Simulation summary

Within r2SCAN on HSE06 geometries, Zn on In's site in InGaZnO4 (P2/m) (Ga and Zn ordered in rows, charge +1, spin 1, on the In site with 6 O at a mean 2.19 Å, about Cs symmetry, nucleus: O with 2 Zn at 2.06 to 2.09 Å and 2 In at 2.19 to 2.24 Å, with the most spin, mean of 2 alike) (remark: in a test radical the isotropic part was over 25% off the all-electron value) is found to have an isotropic ¹⁷O hyperfine constant A$_{iso}$ of -20.9 MHz and an anisotropic part b of the ¹⁷O hyperfine interaction (A∥ = a$_{iso}$ + 2b) of -23.3 MHz.

Within r²SCAN, interstitial H next to interstitial O in alpha-quartz SiO2 (P3221) (net spin 1 μB at charge 0 and 0 μB at charge -1, in a metastable form at charge 0) (remark: one vibration describes it poorly; such barriers missed their lab check, and real ones can be far lower) is found to have an electron capture barrier from Marcus theory (initial charge state 0) of 1.44 eV.